{"formula": "uncovered (110) face of molybdenum", "case": "surface Mo atom (bonded to H and 10 Mo, and to N of the adsorbate; 0.1 Å above the adsorbate-free surface's top heavy atom) beside the adsorbed product of the step NH3 → NH2* + H* (NH3 dissociates at a bond to H), coverage 0.89 per nm²", "xc": "RPBE ΔSCF on r2SCAN+rVV10 geometries", "remark": "the product may have lower forms", "Mo 3d5/2 BE (vs. EF, one-point calibration to experiment) [eV]": 227.87, "binding energy offset of the molybdenum 3d5/2 photoemission peak from the substrate's own peak [eV]": -0.03}